formula  system  theory  remark  result
V_Ga near the interface of pseudomorphic In₀.₅Ga₀.₅As on InP(001)  5.2 Å into the In0.5Ga0.5As from interface 1, at a site bonded to 4 As, Fermi level at the VBM of In0.5Ga0.5As, against α-Ga  DFT (r2SCAN)  one site in one model; not checked against measurements  E_f (q = -2) 3.70 eV; E_f (q = -3) 4.09 eV
Al(acac)(CH3) adsorbed on Al/Cu-terminated θ-CuAl2(101)  acac: acetylacetonate  RPBE//rev-vdW-DF2  the same calculation in rev-vdW-DF2 missed its lab check  formation energy relative to Al(s), CH₄(g), H₂O(g) and H₂(g) 5.37 eV
AlH(CH3) adsorbed on Al-terminated γ-TiAl(110) precovered with 17.5 F per nm²  1.37 nm² cell  r²SCAN+rVV10//rev-vdW-DF2  the same calculation in rev-vdW-DF2 missed its lab check on clean surfaces; the surface itself rearranges; the layer rearranges into a lower form than its reference; the search may have missed a lower arrangement of the layer; may include a further rebuilding of the surface; the slab's lower magnetic state isn't used  formation energy relative to Al(s) and CH₄(g) 0.18 eV
CH3CCHC adsorbed on Rh(100)  -  rev-vdW-DF2  this method missed its lab check  ΔE_f [CH₄(g)/H₂(g) reference] 3.35 eV
N_O point defect close to the interface of amorphous Al₂O₃ on amorphous In₃GaZn₂O₈  0.2 Å into the amorphous Al2O3 from interface 1, at a site bonded to 3 Al, Fermi level at the VBM of amorphous In3GaZn2O8, against N2 molecules and O2 molecules  DFT (r2SCAN)  one site in one model; not checked against measurements  E_f (q = +1) 4.66 eV; E_f (q = 0) 5.32 eV; E_f (q = -1) 5.95 eV
interstitial-type O defect near the interface of a monoclinic HfO₂(001) layer on non-crystalline SiO₂  2.1 Å into the monoclinic HfO2 from interface 1, bonded to 1 O at charge +2, bonded to 1 Hf + 2 Si at charge -2, Fermi level at the VBM of monoclinic HfO2, against O2 molecules  hybrid DFT (HSE06)  one site in one model; includes a wider rearrangement of the stack; the defect moves or rebonds away from this site; its depth differs with its charge; not checked against measurements  E_f (q = +2) -3.04 eV
atomically adsorbed hydrogen on the Si termination of tetragonal WSi₂(112) after preadsorption of 14.5 Si atoms per nm²  1.24 nm² of surface per periodic cell  optB88-vdW//rev-vdW-DF2  the same calculation in rev-vdW-DF2 missed its lab check on clean surfaces; the surface itself rearranges; the search may have missed a lower arrangement of the layer  energy of formation from H₂(g) -0.86 eV; shift in adsorption energy vs. the clean surface (positive if weaker) -0.28 eV
SiH3SiH2SiH2 adsorbed on Si-terminated PtSi(011) (axes b < a < c) precovered with 3.8 CH3 per nm²  1.58 nm² of surface per periodic cell  RPBE//rev-vdW-DF2  the same calculation in rev-vdW-DF2 missed its lab check on clean surfaces  ΔE_f [SiH₄(g)/H₂(g) reference] -0.12 eV; shift in adsorption energy vs. the clean surface (positive if weaker) 0.15 eV
atomic H adsorbed on Al-terminated RuAl(100) precovered with 13.0 H per nm²  1.07 nm² cell  optB88-vdW//rev-vdW-DF2  the same calculation in rev-vdW-DF2 missed its lab check on clean surfaces  energy of formation from H₂(g) -0.36 eV; shift in adsorption energy vs. the clean surface (positive if weaker) -0.12 eV
H adatom on the Ru(0001) surface with an initial Si areal density of 12.6 nm⁻²  1.59 nm² of surface per periodic cell  RPBE//rev-vdW-DF2  the same calculation in rev-vdW-DF2 missed its lab check on clean surfaces; an adsorbed state may be short-lived; the layer has a lower arrangement that the search missed; the search may have missed a lower arrangement of the layer  energy of formation from H₂(g) -0.45 eV
extra Zn atom at an interstitial site near the amorphous HfO₂/amorphous InGaZn₄O₇ interface  0.5 Å into the amorphous HfO2 from interface 2, bonded to 5 O at charge +2, Fermi level at the VBM of amorphous InGaZn4O7, against hcp Zn  hybrid DFT (HSE06)  one site in one model; a hybrid's energy for a metal is a doubtful reference; not checked against measurements  E_f (q = +2) -5.95 eV
near-interfacial oxygen vacancy in the Al₂SiO₅/GaN(0001) system  4.0 Å into the amorphous Al2SiO5 from interface 1, the Ga face, (0001), of GaN against Al2SiO5, at a site bonded to 2 Al + 1 Si, Fermi level at the VBM of GaN, against O2 molecules  HISS  one site in one model; a nearby site is lower; a lower state of another sort isn't counted; includes a wider rearrangement of the stack; a lower structure may be missing; not checked against measurements  E_f (q = +2) -0.07 eV
interstitial H in amorphous Al-Sn-Zn oxide (Al:Sn:Zn = 1:2:4)  mean over sites, Fermi level at the conduction band minimum, against ½H2  HISS  a learned potential made the glass; not checked against measurements  E_f (q = +1) -0.20 eV; formation energy in charge state -1 (hydride configurations only for charge -1) 0.36 eV
Si monovacancy near the interface between Si₃N₄ and Si(001)  distance to interface 1: 3.8 Å, within Si, site coordination: 4 Si, Fermi level: Si VBM, reference phase: Si  hybrid DFT (HSE06)  one site in one model; includes a wider rearrangement of the stack; not checked against measurements  E_f (q = +2) 2.77 eV
CH₃C(CH₃)NCH on a NiSi(010) surface terminated by both Ni and Si atoms (indexed with b < a < c)  -  rev-vdW-DF2  this method missed its lab check  formation energy relative to CH₄(g), NH₃(g) and H₂(g) 2.86 eV
CH2N adsorbed on Al/Cu-terminated η2-CuAl(001) (axes b < c < a)  -  optB88-vdW//rev-vdW-DF2  the same calculation in rev-vdW-DF2 missed its lab check  formation energy relative to CH₄(g), NH₃(g) and H₂(g) 0.82 eV
interstitial O near the interfaces of Hf₀.₅Zr₀.₅O₂ on an interfacial SiO₂ layer on Si(001)  1.5 Å into the amorphous SiO2 from interface 2, the first interface of SiO2 with Hf0.5Zr0.5O2, bonded to 1 O + 1 Si at charge 0, bonded to 2 Si at charge -2, Fermi level at the VBM of Si, against O2 molecules  hybrid DFT (HSE06)  one site in one model; the defect moves or rebonds away from this site; its depth differs with its charge; not checked against measurements  E_f (q = -1) 1.25 eV
Zn(C₂H₅)₂Cl/W(110)  -  rev-vdW-DF2  this method missed its lab check; a bond is so stretched that an adsorbate may be little more than its pieces; some starts fell apart, so it may be short-lived  formation energy relative to Zn(s), CH₄(g), HCl(g) and H₂(g) 1.62 eV
OH/RhAl(110) adsorption system (Al/Rh-terminated, 5.9 Al(CH₃)/nm² preadsorbed)  1.01 nm² of surface per periodic cell  optB88-vdW//rev-vdW-DF2  the same calculation in rev-vdW-DF2 missed its lab check on clean surfaces; the surface itself rearranges  ΔE_f [H₂O(g)/H₂(g) reference] -0.82 eV; shift in adsorption energy vs. the clean surface (positive if weaker) -0.06 eV
AlH(dmap) adsorbed on Al-terminated NiAl(100)  dmap: 1-dimethylamino-2-propoxide  RPBE//rev-vdW-DF2  the same calculation in rev-vdW-DF2 missed its lab check  ΔE_form, energy zero set by solid Al and CH₄, H₂O, NH₃ and H₂ gases 3.58 eV
Mo(N(CH₃)₂)3 coadsorbed with 7.2 C per nm² on Mo(321)  1.67 nm² of surface per periodic cell  optB88-vdW//rev-vdW-DF2  the same calculation in rev-vdW-DF2 missed its lab check on clean surfaces; the surface itself rearranges  formation energy relative to Mo(s), CH₄(g), NH₃(g) and H₂(g) 1.91 eV; shift in adsorption energy vs. the clean surface (positive if weaker) -0.52 eV
cyclo[C(CH)CCCHCH]* on Al-terminated Ni₂Al₃(10-11)  -  r²SCAN+rVV10//rev-vdW-DF2  the same calculation in rev-vdW-DF2 missed its lab check  ΔE_f [CH₄(g)/H₂(g) reference] 7.61 eV
near-interface V_Si in the HfO₂/SiO₂/Si(001) gate stack  4.4 Å into the Si from interface 1, upper (001) face of Si against SiO₂, site bonded to 4 Si, E_F at the Si VBM, vs. Si  HISS  one site in one model; the defect moves or rebonds away from this site; not checked against measurements  E_f (q = -2) 6.78 eV
SiF₃ on Si-terminated TaSi₂(10-12) with 3.9 Cl atoms per nm² preadsorbed  1.53 nm² of surface per periodic cell  rev-vdW-DF2  this method missed its lab check on clean surfaces  formation energy relative to HF(g), SiH₄(g) and H₂(g) -4.38 eV; shift in adsorption energy vs. the clean surface (positive if weaker) 0.08 eV